{"formula": "AgPt5F28", "sg": "P-1", "xc": "r²SCAN", "G [GPa]": 4, "elastic modulus (E) [GPa]": 10}
{"formula": "Hf2Ag2N", "sg": "R-3m, No. 166", "xc": "r²SCAN", "G [GPa]": 58, "elastic modulus (E) [GPa]": 153}
{"formula": "Li12Mo5O20(AsO4)", "sg": "P1", "xc": "r²SCAN", "G [GPa]": 18, "elastic modulus (E) [GPa]": 47}
{"formula": "NaNb8C6As4", "sg": "P2/m, No. 10", "xc": "r²SCAN", "G [GPa]": 39, "elastic modulus (E) [GPa]": 103}
{"formula": "ordered Hf2.5Zr0.5S4", "sg": "Cm, No. 8", "xc": "r²SCAN", "G [GPa]": 55, "elastic modulus (E) [GPa]": 140}
{"formula": "Cs6Sc8O15", "sg": "C2/m", "xc": "r²SCAN+rVV10", "G [GPa]": 32, "elastic modulus (E) [GPa]": 84}
{"formula": "Ni2Cu3Bi", "sg": "P4/nmm, No. 129", "xc": "r²SCAN", "G [GPa]": 27, "elastic modulus (E) [GPa]": 69}
{"formula": "Nb6I13F", "sg": "C222_1, No. 20", "xc": "r²SCAN+rVV10", "G [GPa]": 10, "elastic modulus (E) [GPa]": 25}
{"formula": "GdAs31Te16Se32", "sg": "Cm, No. 8", "xc": "r²SCAN+rVV10", "G [GPa]": 18, "elastic modulus (E) [GPa]": 45}
{"formula": "AlHfF7", "sg": "Pnma, No. 62", "xc": "r²SCAN", "G [GPa]": 56, "elastic modulus (E) [GPa]": 141}
{"formula": "MnAl2SnN4", "sg": "I-4", "xc": "r²SCAN", "G [GPa]": 88, "elastic modulus (E) [GPa]": 226}
{"formula": "CsBaMnCrN4", "sg": "Pbcm, No. 57", "xc": "r²SCAN", "G [GPa]": 23, "elastic modulus (E) [GPa]": 61}
{"formula": "Zr2TaSi2", "sg": "P4/mbm, No. 127", "xc": "PBEsol", "G [GPa]": 115, "elastic modulus (E) [GPa]": 282}
{"formula": "Be4AlC2N", "sg": "P3m1, No. 156", "xc": "r²SCAN+rVV10", "G [GPa]": 185, "elastic modulus (E) [GPa]": 425}
{"formula": "AuVO3", "sg": "Pbcm", "xc": "r²SCAN", "G [GPa]": 10, "elastic modulus (E) [GPa]": 25}
{"formula": "Sm3Cu3Sb4", "sg": "I-43d, No. 220", "xc": "r²SCAN+rVV10", "G [GPa]": 58, "elastic modulus (E) [GPa]": 142}